Calculated properties

[DFT (r2SCAN)] GaCe3S6 (Cmc21): Vzz at the Ga nucleus = -1.72 ×10²¹ V/m², Ga quadrupolar asymmetry parameter ηQ = 0.69, magnitude of the Ga quadrupole coupling constant = 7.12 MHz, highest zero-field quadrupole resonance frequency of the Ga nuclei = 3.83 MHz
[DFT (r2SCAN)] CAS2 (CaAl2Si2O8) (P-1): Vzz at the Ca nucleus = 5.13 ×10²¹ V/m², Ca quadrupolar asymmetry parameter ηQ = 0.15, magnitude of the Ca quadrupole coupling constant = 5.06 MHz, highest zero-field quadrupole resonance frequency of the Ca nuclei = 1.08 MHz
[r²SCAN+rVV10] La8Ir3AsTe4 (R-3m): Vzz at the As nucleus = 2.00 ×10²¹ V/m², As quadrupolar asymmetry parameter ηQ = 0.00, magnitude of the As quadrupole coupling constant = 15.0 MHz, highest zero-field quadrupole resonance frequency of the As nuclei = 7.52 MHz
[DFT (r2SCAN)] CuAgBa2Se2F2 (P-4m2): Vzz at the Cu nucleus = 0.28 ×10²¹ V/m², Cu quadrupolar asymmetry parameter ηQ = 0.00, magnitude of the Cu quadrupole coupling constant = 1.47 MHz, highest zero-field quadrupole resonance frequency of the Cu nuclei = 0.734 MHz, Vzz at the Se nucleus = -2.21 ×10²¹ V/m², Se quadrupolar asymmetry parameter ηQ = 0.87
[DFT (r2SCAN)] Co9MnTa2 (P4/mmm): Vzz at the Ta nucleus = -2.10 ×10²¹ V/m², Ta quadrupolar asymmetry parameter ηQ = 0.00, magnitude of the Ta quadrupole coupling constant = 161 MHz, highest zero-field quadrupole resonance frequency of the Ta nuclei = 34.5 MHz, Vzz at the Mn nucleus = 0.67 ×10²¹ V/m², Mn quadrupolar asymmetry parameter ηQ = 0.00
[r²SCAN+rVV10] C9H14ClNO6 (C2/c): Vzz at the N nucleus = 2.48 ×10²¹ V/m², N quadrupolar asymmetry parameter ηQ = 0.36, magnitude of the N quadrupole coupling constant = 1.23 MHz, highest zero-field quadrupole resonance frequency of the N nuclei = 1.03 MHz, Vzz at the Cl nucleus = -3.71 ×10²¹ V/m², Cl quadrupolar asymmetry parameter ηQ = 0.68
[DFT (r2SCAN)] AuCuPd2Mg4 (R-3m): Vzz at the Pd nucleus = -0.18 ×10²¹ V/m², Pd quadrupolar asymmetry parameter ηQ = 0.00, magnitude of the Pd quadrupole coupling constant = 2.91 MHz, highest zero-field quadrupole resonance frequency of the Pd nuclei = 0.872 MHz, Vzz at the Cu nucleus = 0.20 ×10²¹ V/m², Cu quadrupolar asymmetry parameter ηQ = 0.00
[DFT (r2SCAN)] Ta4MnFe3 (P4/mmm): Vzz at the Mn nucleus = -0.19 ×10²¹ V/m², Mn quadrupolar asymmetry parameter ηQ = 0.00, magnitude of the Mn quadrupole coupling constant = 1.55 MHz, highest zero-field quadrupole resonance frequency of the Mn nuclei = 0.466 MHz
[DFT (r2SCAN)] Co2RhAl3 (P4/mmm): Vzz at the Co nucleus = -1.15 ×10²¹ V/m², Co quadrupolar asymmetry parameter ηQ = 0.00, magnitude of the Co quadrupole coupling constant = 11.7 MHz, highest zero-field quadrupole resonance frequency of the Co nuclei = 2.51 MHz, Vzz at the Rh nucleus = 1.37 ×10²¹ V/m², Rh quadrupolar asymmetry parameter ηQ = 0.00
[DFT (r2SCAN)] Fe2MnY2 (Pmmn): Vzz at the Fe nucleus = -5.08 ×10²¹ V/m², Fe quadrupolar asymmetry parameter ηQ = 0.45
[r²SCAN+U] FeNiMg30O32 (P4/mmm): Vzz at the Ni nucleus = 0.176 ×10²¹ V/m², Ni quadrupolar asymmetry parameter ηQ = 0.00, magnitude of the Ni quadrupole coupling constant = 0.689 MHz, highest zero-field quadrupole resonance frequency of the Ni nuclei = 0.345 MHz, Vzz at the Fe nucleus = 18.7 ×10²¹ V/m², Fe quadrupolar asymmetry parameter ηQ = 0.00
[r²SCAN+rVV10] Cs2NaGaCl6 (P-3m1): Vzz at the Cl nucleus = 12.5 ×10²¹ V/m², Cl quadrupolar asymmetry parameter ηQ = 0.12, magnitude of the Cl quadrupole coupling constant = 24.8 MHz, highest zero-field quadrupole resonance frequency of the Cl nuclei = 12.4 MHz